First-principles data

Task: estimate the r2SCAN+rVV10 result for a 2-atom In cluster on α-cristobalite SiO2(101) with 4.9 F per nm² (lowest flat-lying form).
Answer: d_min(In-In) in the cluster 3.00 Å, min. distance to a surface fluorine atom 3.10 Å, cluster charge by Bader (QTAIM) partitioning 0.12 e, Hirshfeld-partitioned net spin moment on the supported cluster 1.8 Bohr magnetons and adhesion energy relative to the free cluster frozen in its supported geometry (positive = bound) 0.35 eV

Q: What does RPBE at r2SCAN's lattice give for a defect pair of a vacancy on the O sublattice and antisite N on the O sublattice in Si2N2O (disilicon dinitride oxide) [Cmc21] (charge +1, Cs symmetry, local vibrational mode: the highest of 2, an asymmetric Si-N-Si stretch) (remark: its lab check passed, but had no case like this; the structure may be metastable in r2SCAN)?
A: The wave number within the harmonic approximation is 1292 cm^-1.

Task: estimate the r2SCAN+rVV10 result for tetragonal Hf0.5Zr0.5O2:La,Ta (P42/nmc, 12.5% La and 12.5% Ta relative to all cations) (relaxed lattice parameters and positions (zero stress), one Hf12Zr12La4Ta4O64 SQS, no configurational averaging) (remark: the tetragonal cell is distorted, and is tetragonal only on average; the atoms moved further after the cell was relaxed, which leaves some stress).
Answer: CN_eff(Ta) 5.3, mean interatomic distance from Ta to its bonded neighbors 1.968 Å, CN_eff(O) 3.1 and mean interatomic distance from O to its bonded neighbors 2.133 Å

Q: What does scalar-relativistic r2SCAN give for an isolated pair of neutral In and Os atoms (lowest electronic state found, positive if the Os end is positive)?
A: The permanent dipole moment (PDM) at R = 0.4 Å is 0.71 D, the permanent dipole moment (PDM) at R = 0.45 Å is 2.06 D, the permanent dipole moment (PDM) at R = 0.5 Å is 1.60 D, the permanent dipole moment (PDM) at R = 0.6 Å is 2.43 D, the permanent dipole moment (PDM) at R = 0.7 Å is 2.03 D and the permanent dipole moment (PDM) at R = 0.8 Å is 1.97 D.

Task: estimate the hybrid DFT (HSE06) result for a-InGaZnO4 (cooled at 3 K/ps) with interstitial O (at a site where it rests at charge 0 as a peroxide ion, with O bonded to Ga at 1.89 Å, Zn at 2.01 Å, Ga at 2.27 Å, and O bonded to Ga at 1.96 Å, Zn at 2.26 Å) (remark: a learned potential made the glass; not checked against measurements, and a related check on crystals missed; one site in one model).
Answer: E(0/2-) - E_VBM 1.61 eV

Q: What does HSE06 ΔSCF on r2SCAN+rVV10 geometries give for an O atom (bonded to H and C, and to Ga of the surface) of intact adsorbed EtOH on bare GaAs(110) (coverage 0.74 per nm²) (remark: its lab check passed, but had no case like this)?
A: The binding energy E_b of the oxygen 1s level with respect to the vacuum level of the surface without adsorbates (calibrated to one measured line) is 538.40 eV.

Q: What does rev-vdW-DF2 on r2SCAN+rVV10 geometries give for the reaction La-O + H2O → La-OH + H-O of one molecule with one La-O bond in a-LaAlO3 (one scissile bond of 2.5 Å picked for a low-energy TS, attacked La centre bearing 6 O, departing O bearing 1 Al and 3 La at 91°, 111° and 141° to the scissile bond) (remark: not checked against measurements; a learned potential made the glass; other bonds change too; the search is unsure in glasses with a metal)?
A: The initial-state energy (molecule next to the bond) referenced to the free gas and the bare glass is -0.72 eV.

Q: What does r2SCAN + Landauer transport give for interstitial O at the asymmetric 35.4° grain boundary (1 -4 1)/(-11 -4 5) (Σ27) in fcc Cu (site ranked 83 of 91 from the most stable by a learned potential, 1.23 solute atoms per nm²) (remark: this method missed its lab check on pure metals' clean boundaries)?
A: The solute-induced increase in specific grain boundary resistance is 0.129 fΩ m², the specific resistance (resistance × area) is 0.296 fΩ m², the mean electron reflection probability is 25.1 % and the area-normalised Landauer conductance, G/A is 0.8472 ×10¹⁵ S/m².

Task: estimate the optB88-vdW//rev-vdW-DF2 result for the reaction cyclo[CH(SiCl3)CHCHCHCH]* → cyclo[CH(SiCl2)CHCHCHCH]* + Cl* on Si-terminated Mo3Si(110) (remark: not checked against measurements).
Answer: ΔE_r (each adsorbed species calculated separately) -1.39 eV

Task: estimate the HSE06 on r2SCAN geometries result for a Zn atom (bonded to 4 O; 3.28 Å from the defect) at an O vacancy (charge 0; the missing O was bonded to 2 Ga and 1 Zn; nearest metals Ga at 1.4 Å, Ga at 1.6 Å, Zn at 1.7 Å, Zn at 3.3 Å and Zn at 3.4 Å) in a-GaZnO (Ga:Zn = 1:5) (remark: such values missed their lab check; a learned potential made the glass).
Answer: ⁶⁷Zn C_Q 22.7 MHz

Task: estimate the r2SCAN molecular dynamics result for the recoil ejection of F from the surface of initially adsorbate-free W(110) slab with F added at an areal density of 4.7 nm⁻² (fluorine at the very top of the slab, attached through 2 F–W bonds, recoiling perpendicularly outward, 0 K, 0.85 nm² cell) (remark: not checked against measurements; may be off, as the trajectory didn't conserve energy well).
Answer: estimated asymptotic outward kinetic energy of F for an initial recoil energy of 5.708 eV 0.19 eV

Q: What does PBEsol on r2SCAN+rVV10 geometries give for a ferroelectric Pca2_1 Hf0.5Zr0.5O2(001) film sandwiched between Mo(110) electrodes under short-circuit conditions (8 cation planes thick, ordered alloy, bcc Mo strained to fit the film, abrupt single-domain model, polarization counted from cubic fluorite, with 1/2 O removed and 1/2 F added for each outermost cation at its top interface, polarized away from the top interface) (remark: the same calculation in HSE06 missed its lab check)?
A: The electron barrier height for polarization directed away from the interface is 1.31 eV, the E_C − E_F at the interface that the polarisation points towards is 1.20 eV, the hole injection barrier at the electrode from which the polarization points away is 2.73 eV and the Φ_p (P pointing toward the interface) is 2.84 eV.

Q: What does HSE06 ΔSCF on r2SCAN+rVV10 geometries give for a C atom (bonded to 2 H, C and Ru) of intact adsorbed RuCpEt(CO)2 on amorphous Al2O3 with 7.2 OH per nm² (coverage 0.90 per nm²) (remark: not checked against measurements; one small patch, and a learned potential made the glass; the surface is metastable, as it has a lower form)?
A: The core-level C 1s binding-energy shift (relative to C bonded to 2 H, C and Ru in gaseous RuCpEt(CO)2) is -0.13 eV.

Q: What does HSE06+rVV10 on r2SCAN+rVV10 geometries give for one K atom on free-standing pristine monolayer 1H-WS2 (remark: the same calculation in r2SCAN+rVV10 missed its lab check)?
A: The E_ads at the most favorable site, referenced to the isolated atom, positive for binding is 1.40 eV and the saddle-point energy for permeation relative to the free atom is 10.10 eV.

Q: What does transition-state theory on ωB97M-V//r2SCAN+rVV10 give for the reaction O-H* + SnMe4 → O-SnMe3* + CH4 (first ligand exchange) on hydroxylated β-Ga2O3(010) with 5.8 terminal and 5.8 bridging OH/nm² (surface supercell of 1.37 nm²) (remark: r2SCAN+rVV10 missed its lab check on barriers)?
A: The log10(k/s⁻¹) from the adsorbed state at 100 °C is -6.7, the log10(k/s⁻¹) from the adsorbed state at 200 °C is -2.7, the log10(k/s⁻¹) from the adsorbed state at 300 °C is 0.0 and the log10(k/s⁻¹) from the adsorbed state at 400 °C is 1.8.

Task: estimate the PBEsol ΔSCF on r2SCAN+rVV10 geometries result for an N atom (in C6H18HfN3; bonded to 2 C and Hf; N-C 1.45 to 1.47 Å, N-Hf 2.07 Å) of the adsorbed product of the step Hf(NMe2)4 → Hf(NMe2)3* + NMe2* on clean rutile TiO2(110) surface (coverage = 0.87/nm2) (remark: not checked against measurements; the product may have lower forms).
Answer: N 1s core-level shift with respect to N bound to 2 C and Hf in gas-phase Hf(NMe2)4 0.58 eV

Task: estimate the DFT (r2SCAN) result for tetragonal-phase HfO2 (P42/nmc) with substitutional nitrogen on 3.12% of the anion sublattice and 1.56% of oxygen sites left empty as compensating vacancies (no external stress, supercell composition Hf32O61N2) (remark: not checked against measurements; the tetragonal cell is distorted, and is tetragonal only on average).
Answer: shortest axis of the pseudocubic unit cell 5.068 Å, intermediate-length cell edge in the pseudocubic setting 5.085 Å and longest edge of the pseudocubic cell 5.177 Å

Task: estimate the HSE06 on r2SCAN geometries result for Fd-3m Ge_(1−x)N_x with x = 1.85% (8.1×10²⁰ substitutional N atoms per cm³) (periodic charge-neutral doping, pristine r2SCAN lattice constants, SOC not included, using the L-valley conduction band edge) (remark: not checked against measurements; its carriers are neither clearly free nor bound).
Answer: E_V(doped) − E_V(undoped) with the host cores aligned -0.065 eV, unfolded weight at the valence band edge E_v 93 % and N contribution to the valence band maximum 1.5 %

Q: What does r2SCAN with semicore states give for an O atom (bonded to 3 In at 2.01 to 2.15 Å) in amorphous In-Ga-Zn-O (In:Ga:Zn = 3:1:1) (quenched, defect-free, sample ID 4) (remark: such values missed their lab check; a learned potential made the glass)?
A: The electric quadrupole coupling constant C_Q of the O-17 nucleus is 5.69 MHz.

Q: What does r2SCAN-D4//ωB97X-D3(BJ) give for the gas-phase ion-pair formation e⁻ + Ga(OH)3 → Ga(OH)2⁺ + OH⁻ + e⁻ (remark: not checked against measurements)?
A: The 0 K thermochemical limit for the reaction is 10.44 eV.

Q: What does RPBE//rev-vdW-DF2 give for SiF3N(CH3)2* → SiF2N(CH3)2* + F* on the Si-terminated tetragonal MoSi2(112) surface?
A: The E_a,app (from the gas-phase reactant) is 0.93 eV.

Task: estimate the HSE06 on r2SCAN geometries result for a Zn atom (neighbours O at 1.94, 1.95, 2.05, 2.28 and 2.28 Å; nearest metal Zn at 2.76 Å; 4.37 Å from the defect) at an O vacancy (charge +1; the missing O was bonded to 2 Ga and 1 Zn; nearest metals Ga at 1.6 Å, Zn at 2.6 Å, Ga at 2.7 Å, Ga at 3.1 Å and Zn at 3.2 Å) in a-GaZnO (Ga:Zn = 1:1) (remark: a learned potential made the glass; this form is never the stable one in HSE06).
Answer: s-projected atomic spin population (PAW sphere) 0.003 electrons, on-site p spin magnetisation within the PAW radius 0.002 electrons and atomic d spin population ρ_d within the PAW radius 0.001 electrons

Q: What does DFT (r2SCAN) give for an In atom (bonded to 6 O; to 5 O without the defect; 2.59 Å from the defect) at interstitial H (charge -1; as a hydroxyl; nearest metals In at 2.6 Å, In at 2.7 Å, In at 3.0 Å, In at 3.0 Å and In at 3.1 Å) in amorphous In-Ga-Zn oxide (In:Ga:Zn = 3:1:2) (remark: not checked against measurements; a learned potential made the glass; the structure isn't a minimum in HSE06; it may ionize in a larger cell; metals trap two of the electrons, and in HSE06 such forms are almost never as stable as charge +1; includes a lasting rearrangement of the glass; without the cell's charged background, about 0.2 eV higher per unit of positive charge; with the core hole its sign may differ)?
A: The initial-state In 1s binding energy relative to the average for indium in the defect-free film is 0.40 eV and the initial-state ΔBE(In 1s) vs. the same atom without the defect is 0.10 eV.

Q: What does DFT (r2SCAN) give for ZrO2 + 6.25 at.% Si (cation basis), orthorhombic Pbca, antipolar (polar-phase (111) in-plane lattice, ε_∥ = +2%, this phase in its lowest-energy epitaxial orientation, single quasirandom Zr30Si2O64 supercell) (remark: not checked against measurements)?
A: The shortest axis of the pseudocubic unit cell is 5.099 Å, the intermediate-length cell edge in the pseudocubic setting is 5.128 Å and the longest edge of the pseudocubic cell is 5.286 Å.